C7H6FNO [P21/c] by r2SCAN+rVV10 → volume per atom 10 A^3/atom
Ti2TaZn [P4/mmm] by r2SCAN → real part ε1 of the complex permittivity for 633 nm light 0.94, imaginary part of the dielectric function at 633 nm 19
LaScTeO6 [P-31c] by r2SCAN → main component Vzz of the EFG tensor at La -5.44 ×10²¹ V/m², EFG asymmetry (La) 0.00, magnitude of the La quadrupole coupling constant 27.1 MHz, highest ν_NQR(La) 5.81 MHz, main component Vzz of the EFG tensor at Sc 2.67 ×10²¹ V/m², EFG asymmetry (Sc) 0.00
VNi2PdPt [P21/m] by r2SCAN → minimum V–Pd interatomic distance 2.47 Å, minimum V–Ni interatomic distance 2.49 Å, minimum V–Pt interatomic distance 2.54 Å
Rh4IrPt3 [C2/m] by r2SCAN → total DOS at the Fermi energy calculated with SOC 1.32 per eV per atom, E_coh (SOC) 5.39 eV per atom
ScZr2Ni4Si4 [Immm] by r2SCAN → bulk elastic modulus 168 GPa
ScMg3Cu8 [P3m1] by r2SCAN → ε2^inter(0.5 eV) 139, ε2^inter(0.75 eV) 63, ε2^inter(1 eV) 44, ε2^inter(1.25 eV) 27, ε2^inter(1.5 eV) 16, ε2^inter(2 eV) 15
Ba3CeCr2O9 [C2] by r2SCAN+U shifted to the HSE06 gap → b-axis refractive index at 589 nm 2.41, index of refraction at 589 nm for light polarized 36° from the c-axis 2.42, refractive index at 589 nm in a direction 37° from the a axis 2.74
Ba3ZnNp2O9 [P-3m1] by r2SCAN → me* (DOS) 4.7 mₑ, conduction-band effective DOS at 300 K 2.5e+20 per cm³, gap to the next-higher conduction band in the same spin channel 0.07 eV, effective hole mass 5.5 mₑ, hole density-of-states effective mass 6.5 mₑ, NV (300 K) 4.2e+20 per cm³
AuInS [P21/c] by r2SCAN → stiffness coefficient c44 12.5 GPa, stiffness coefficient c55 12.8 GPa, stiffness coefficient c66 46.9 GPa, stiffness coefficient c15 10.2 GPa, stiffness coefficient c25 -0.5 GPa, stiffness coefficient c35 -3.2 GPa
CsK2Np3S8 [Pc] by r2SCAN+rVV10 → main component Vzz of the EFG tensor at Cs -11.8 ×10²¹ V/m², EFG asymmetry (Cs) 0.11, magnitude of the Cs quadrupole coupling constant 0.979 MHz, highest ν_NQR(Cs) 0.209 MHz
La2GaSn [Amm2] by r2SCAN → unsigned on-site spin magnetic moment (La, w/ SOC) 0.18 Bohr magnetons, total spin moment M_spin with spin–orbit coupling (SOC) 1.02 μB per formula unit
La3Ni3Ir [Cmcm] by r2SCAN → DOS at the Fermi level 0.70 per eV per atom
Ni7InAs2 [I4/mmm] by r2SCAN → Ni 3d PDOS per atom integrated over occupied states 8.9, Ni 3d-band center vs. EF (occupied states) -1.98 eV, In 5s PDOS per atom integrated over occupied states 1.3, In 5s-band center vs. EF (occupied states) -6.92 eV, In 5p PDOS per atom integrated over occupied states 2.6, In 5p-band center vs. EF (occupied states) -3.88 eV
Ti3Sn [Pm-3n] by r2SCAN → mean Bader charge on titanium atoms 0.60 e, mean Bader charge on tin atoms -1.80 e
CsNiP3O9 [R3] by r2SCAN+U → me* (DOS) 16 mₑ, conduction-band effective DOS at 300 K 1.6e+21 per cm³, gap to the next-higher conduction band in the same spin channel 0.00 eV, effective hole mass 17 mₑ, hole density-of-states effective mass 15 mₑ, NV (300 K) 1.4e+21 per cm³
Ta3V8Al [P3m1] by r2SCAN → main component Vzz of the EFG tensor at Al 0.04 ×10²¹ V/m²
MnNbTe2 [Cmce] by r2SCAN+rVV10 → Mn 3d PDOS per atom integrated over occupied states 5.7, Mn 3d-band center vs. EF (occupied states) -2.96 eV, Nb 4d PDOS per atom integrated over occupied states 4.4, Nb 4d-band center vs. EF (occupied states) -2.50 eV, Te 5s PDOS per atom integrated over occupied states 1.8, Te 5s-band center vs. EF (occupied states) -11.87 eV
SrMgPdGa [R3m] by r2SCAN (remark: metallic, and in good metals electrons carry most of the heat) → ratio of bulk modulus to shear modulus 2.27, compressional wave velocity 3.89 km/s, shear wave velocity 2.05 km/s, average sound velocity 2.29 km/s, θD 234 K, minimum lattice contribution to the thermal conductivity 0.52 W/(m·K)
Ba4Ag [Fdd2] by r2SCAN → volume per atom 59 A^3/atom
BaAl2Br8 [P2/c] by r2SCAN+rVV10 → mean Bader charge on barium atoms 1.59 e, mean Bader charge on aluminum atoms 2.36 e, mean Bader charge on bromine atoms -0.79 e
AgNbF6 [P42/mcm] by HSE06 → computed Eg^dir 4.73 eV, computed Eg^SOC 4.59 eV, computed lowest direct energy gap with spin–orbit effects 4.59 eV
Ca2Co2SiC [Immm] by r2SCAN → stiffness coefficient c44 15.8 GPa, stiffness coefficient c55 30.6 GPa, stiffness coefficient c66 59.7 GPa
AgIn4Ga2 [Cc] by r2SCAN → plasma energy ħω_p 4.87 eV, square root of the mean-square Fermi velocity 7.68 ×10⁵ m/s, ρλ 17.3 ×10⁻¹⁶ Ω m², lowest Drude plasma frequency 4.67 eV, plasma frequency along the direction where it is highest 5.10 eV, resistivity × MFP along the best axis 15.8 ×10⁻¹⁶ Ω m²